Simulation summary

transition-state theory on r²SCAN+rVV10 (no better than guessing on published processes) run on clean molybdenum (110) versus OH-terminated amorphous SiO2 (4.1 OH/nm²), initial uptake of HfCl4 after the inhibitor butylphosphonic acid (100 Pa; a full layer wherever it stays), precursor at 10 Pa (remark: this method missed its lab check on sticking probabilities; first steps on ideal surfaces, not a film's selectivity; one patch of a glass that a learned potential made; the slab has a lower form; this approach missed its lab check on selectivity; uptake on Mo(110) is rough; uptake on SiO2 may be too high) finished: log10 of the uptake rate on Mo(110) over that on SiO2 (150 °C) = -18.2